{"compound": "ScAuSn", "space_group": "Pnma, No. 62", "method": "PET-MAD-S 1.6 (machine-learned potential)", "energy of formation [eV per atom]": -0.66}
{"compound": "In2AlN2P", "space_group": "P3m1", "method": "GAM", "energy of formation [eV per atom]": 0.21}
{"compound": "RuZrVN2", "space_group": "R3m, No. 160", "method": "PET-OMat-S (machine-learned potential)", "energy of formation [eV per atom]": -0.77}
{"compound": "Ti4FeRh", "space_group": "P4/mmm", "method": "SevenNet-0 (machine-learned potential)", "energy of formation [eV per atom]": -0.43}
{"compound": "MnCo2B4", "space_group": "Immm, No. 71", "method": "MACE-MPA-0 (machine-learned potential)", "energy of formation [eV per atom]": -0.37}
{"compound": "Sr2Ge3Se8", "space_group": "C2/m, No. 12", "method": "HSE06", "energy of formation [eV per atom]": -0.68}
{"compound": "TiMoNiRu5", "space_group": "Pmm2, No. 25", "method": "LDA", "energy of formation [eV per atom]": -0.10}
{"compound": "Sc2Pt8As", "space_group": "P4/mmm", "method": "r²SCAN", "energy of formation [eV per atom]": -0.94}
{"compound": "YSc4InN6", "space_group": "P3m1, No. 156", "method": "r²SCAN", "energy of formation [eV per atom]": -1.74}
{"compound": "NbCr3CN3", "space_group": "P3m1, No. 156", "method": "RPA@PBEsol", "remark": "doubtful: it includes the strain energy of another functional's geometry", "energy of formation [eV per atom]": -0.43}
{"compound": "Ta3W2Mo", "space_group": "Cmmm, No. 65", "method": "TM", "remark": "doubtful: it includes the strain energy of another functional's geometry", "energy of formation [eV per atom]": -0.12}
{"compound": "SrScS2", "space_group": "Imma", "system": "C2/m order", "method": "PBEsol", "energy of formation [eV per atom]": -1.97}
{"compound": "NbSnS3Se", "space_group": "P3m1, No. 156", "method": "HSE06", "remark": "doubtful: it includes the strain energy of another functional's geometry", "energy of formation [eV per atom]": -0.69}
{"compound": "Ag3CuSn2", "space_group": "Amm2", "method": "AM05", "remark": "doubtful: it includes the strain energy of another functional's geometry", "energy of formation [eV per atom]": 0.06}
{"compound": "RbK2P", "space_group": "P4/mmm, No. 123", "system": "P4/mmm atomic arrangement with 67% mixed pairs", "method": "r²SCAN", "energy of formation [eV per atom]": -0.07}
{"compound": "HfSn2S5Se", "space_group": "Cm, No. 8", "method": "rev-vdW-DF2", "energy of formation [eV per atom]": -0.82}
{"compound": "La2Te2HF", "space_group": "P-6m2, No. 187", "method": "PET-MAD-S 1.6+D3(BJ) (machine-learned potential)", "energy of formation [eV per atom]": -2.32}
{"compound": "AgNi3Sn3", "space_group": "Cm", "method": "HSE06", "remark": "doubtful: it includes the strain energy of another functional's geometry", "energy of formation [eV per atom]": -0.14}
{"compound": "In5Al3P4Sb4", "space_group": "R3m, No. 160", "method": "mBEEF", "remark": "doubtful: it includes the strain energy of another functional's geometry", "energy of formation [eV per atom]": -0.27}
{"compound": "Cu2ZnPbTe4", "space_group": "Aem2, No. 39", "method": "r²SCAN", "energy of formation [eV per atom]": -0.22}
{"compound": "La6C2BiSb", "space_group": "Fm-3m", "method": "r²SCAN", "energy of formation [eV per atom]": -0.70}
{"compound": "Co3Pd2Si5", "space_group": "P4/mmm", "method": "LDA", "remark": "doubtful: it includes the strain energy of another functional's geometry", "energy of formation [eV per atom]": -0.45}
{"compound": "HfPd2In", "space_group": "P4/mmm, No. 123", "method": "SCAN", "energy of formation [eV per atom]": -0.61}
{"compound": "NiCoAl4", "space_group": "P3m1, No. 156", "method": "PET-OMat-S (machine-learned potential)", "energy of formation [eV per atom]": -0.24}